DFT results

Ruddlesden-Popper-type Sr2TiO4 with lead substituting for 2 of the strontium atoms in 4 formula units, most stable configuration found, cell and ions fully relaxed, P-1 symmetry; r2SCAN+rVV10 (remark: not checked against measurements); mean Sr–X distance (X = bonded atom) 2.662 Å; shortest bond distance involving strontium 2.465 Å; effective number of nearest neighbors around Sr 8.6; largest Sr displacement magnitude u_max from ideal positions 0.07 Å; mean Pb–X distance (X = bonded atom) 2.527 Å; shortest bond distance involving lead 2.363 Å
perovskite SrHfO3, (001) film at -3% biaxial strain, space group I4/mcm; r2SCAN+rVV10 (remark: not checked against measurements); mean Sr–X distance (X = bonded atom) 2.681 Å; shortest bond distance involving strontium 2.562 Å; effective number of nearest neighbors around Sr 8.6; largest Sr displacement magnitude u_max from ideal positions 0.00 Å; mean Hf–X distance (X = bonded atom) 2.056 Å; shortest bond distance involving hafnium 2.040 Å
Ca-substituted perovskite SrTiO3 (4 Ca on Sr sites per 8 formula units), one quasi-random cell, (001) film clamped to the lattice of SrRuO3, space group Pm; r2SCAN+rVV10 (remark: not checked against measurements; for one orientation of the dopants); mean Sr–X distance (X = bonded atom) 2.686 Å; shortest bond distance involving strontium 2.472 Å; effective number of nearest neighbors around Sr 10.3; largest Sr displacement magnitude u_max from ideal positions 0.13 Å; mean Ca–X distance (X = bonded atom) 2.511 Å; shortest bond distance involving calcium 2.373 Å
perovskite SrTiO3 with 1 Sr replaced by La and 1 Ti by Al in a supercell of 4 formula units, lowest-energy config. found, (111) film, ε_biaxial = -2%, SG P1; r2SCAN+rVV10 (remark: not checked against measurements; for one orientation of the dopants); mean Sr–X distance (X = bonded atom) 2.680 Å; shortest bond distance involving strontium 2.553 Å; effective number of nearest neighbors around Sr 11.1; largest Sr displacement magnitude u_max from ideal positions 0.08 Å; mean La–X distance (X = bonded atom) 2.636 Å; shortest bond distance involving lanthanum 2.508 Å
perovskite-type SrTiO3, (001) film, -0.5% epitaxial strain, I4cm structure; r2SCAN+rVV10 (remark: not checked against measurements); mean Sr–X distance (X = bonded atom) 2.735 Å; shortest bond distance involving strontium 2.624 Å; effective number of nearest neighbors around Sr 11.6; largest Sr displacement magnitude u_max from ideal positions 0.04 Å; mean Ti–X distance (X = bonded atom) 1.947 Å; shortest bond distance involving titanium 1.905 Å
Ruddlesden-Popper-type Sr3Ti2O7 with hafnium substituting for 1 of the titanium atoms in 2 formula units, fully relaxed, space group C2; r2SCAN+rVV10 (remark: not checked against measurements); mean Sr–X distance (X = bonded atom) 2.690 Å; shortest bond distance involving strontium 2.451 Å; effective number of nearest neighbors around Sr 9.2; largest Sr displacement magnitude u_max from ideal positions 0.11 Å; mean Hf–X distance (X = bonded atom) 2.053 Å; shortest bond distance involving hafnium 2.043 Å
perovskite SrHfO3 with 1 La for Sr and 1 N for O in 8 formula units, lowest arrangement found, stress-free, space group Pm; r2SCAN+rVV10 (remark: not checked against measurements); mean Sr–X distance (X = bonded atom) 2.684 Å; shortest bond distance involving strontium 2.485 Å; effective number of nearest neighbors around Sr 8.1; largest Sr displacement magnitude u_max from ideal positions 0.22 Å; mean La–X distance (X = bonded atom) 2.592 Å; shortest bond distance involving lanthanum 2.353 Å
perovskite SrTiO3 with 2 Nb for Ti and 1 Sr vacancy in 4 formula units, lowest arrangement found, stress-free, space group C2; r2SCAN+rVV10 (remark: not checked against measurements); mean Sr–X distance (X = bonded atom) 2.737 Å; shortest bond distance involving strontium 2.610 Å; effective number of nearest neighbors around Sr 11.4; largest Sr displacement magnitude u_max from ideal positions 0.08 Å; mean Ti–X distance (X = bonded atom) 1.946 Å; shortest bond distance involving titanium 1.869 Å
Ruddlesden-Popper form of Sr5Ti4O13, (001) film at -2% biaxial strain, space group Ccce; r2SCAN+rVV10 (remark: not checked against measurements); mean Sr–X distance (X = bonded atom) 2.678 Å; shortest bond distance involving strontium 2.493 Å; effective number of nearest neighbors around Sr 10.2; largest Sr displacement magnitude u_max from ideal positions 0.04 Å; mean Ti–X distance (X = bonded atom) 1.937 Å; shortest bond distance involving titanium 1.911 Å
Ruddlesden-Popper Sr2TiO4, (001) film at +2% biaxial strain, space group I4/mmm; r2SCAN+rVV10 (remark: not checked against measurements); mean Sr–X distance (X = bonded atom) 2.673 Å; shortest bond distance involving strontium 2.450 Å; effective number of nearest neighbors around Sr 8.5; largest Sr displacement magnitude u_max from ideal positions 0.02 Å; mean Ti–X distance (X = bonded atom) 1.972 Å; shortest bond distance involving titanium 1.962 Å
perovskite SrTiO3 with 1 Hf for Ti in 4 formula units, (001) film at -3% biaxial strain, space group P4; r2SCAN+rVV10 (remark: not checked against measurements; for one orientation of the dopants); mean Sr–X distance (X = bonded atom) 2.686 Å; shortest bond distance involving strontium 2.525 Å; effective number of nearest neighbors around Sr 10.2; largest Sr displacement magnitude u_max from ideal positions 0.12 Å; mean Hf–X distance (X = bonded atom) 2.044 Å; shortest bond distance involving hafnium 2.026 Å
a (110) superlattice of perovskite SrTiO3 and LaAlO3, 1 and 1 cation planes in turn, stress-free, space group Pmma; r2SCAN+rVV10 (remark: not checked against measurements); mean Sr–X distance (X = bonded atom) 2.708 Å; shortest bond distance involving strontium 2.546 Å; effective number of nearest neighbors around Sr 11.3; largest Sr displacement magnitude u_max from ideal positions 0.02 Å; mean La–X distance (X = bonded atom) 2.665 Å; shortest bond distance involving lanthanum 2.461 Å
perovskite SrTiO3 with 1 La for Sr and 1 Ga for Ti in 8 formula units, one quasi-random cell, stress-free, space group P1; r2SCAN+rVV10 (remark: not checked against measurements; its symmetry isn't settled); mean Sr–X distance (X = bonded atom) 2.732 Å; shortest bond distance involving strontium 2.570 Å; effective number of nearest neighbors around Sr 11.3; largest Sr displacement magnitude u_max from ideal positions 0.06 Å; mean La–X distance (X = bonded atom) 2.671 Å; shortest bond distance involving lanthanum 2.543 Å